* step in which adsorbed (CH$_{3}$)$_{3}$CN and adsorbed O react to give adsorbed CH$_{3}$C(CH$_{2}$)(CH$_{3}$)N and adsorbed OH on Mo(111): r2SCAN+rVV10//rev-vdW-DF2 (remark: the same calculation in rev-vdW-DF2 missed its lab check) E$_{act}$ vs. separately adsorbed reactants 1.04 eV
* the reaction Me-amd* + O* → CH3NC(CH3)NCH2* + OH* on Ir(111), Me-amd: N,N'-dimethylacetamidinate: RPBE//rev-vdW-DF2 E$_{act}$ vs. separately adsorbed reactants 1.38 eV
* the reaction CH3C(O)2CHC(CH)O* + O* → CH3C(O)2CC(CH)O* + OH* on Ru(10-15): rev-vdW-DF2 (remark: this method missed its lab check) E$_{act}$ vs. separately adsorbed reactants 1.79 eV
* reaction Rh(hfac)* + O* → Rh(CF3C(O)CC(CF3)O)* + OH* on Rh(211), hfac: hexafluoroacetylacetonate: RPBE//rev-vdW-DF2 E$_{act}$ vs. separately adsorbed reactants 1.98 eV